Simulation summary

When an O atom (bonded to 1 In and 2 Ga; to 3 Ga without the defect; 3.60 Å from the defect) at interstitial H (charge -1; as a hydroxyl; nearest metals Ga at 2.5 Å, Zn at 2.6 Å, Ga at 2.6 Å, In at 2.8 Å and Ga at 3.0 Å) in InGaZnO4 quenched into the amorphous state at 270 K ps⁻¹ is calculated with HSE06 on r2SCAN geometries (remark: such values missed their lab check; a learned potential made the glass; metals trap two of the electrons, and in HSE06 such forms are almost never as stable as charge +1; includes a lasting rearrangement of the glass), the ¹⁷O quadrupolar coupling constant C_Q is 4.99 MHz.